Simulation summary

r2SCAN on r2SCAN+rVV10 geometries run on NH-terminated TiN(111) (1 ML of NH on the sites of the next N layer), adsorbed product of the step N-H* + InMe3 → N-InMe2* + CH4, coverage 1.08 per nm² (remark: an idealized termination; the product may have lower forms) finished: work function after adsorption = 3.08 eV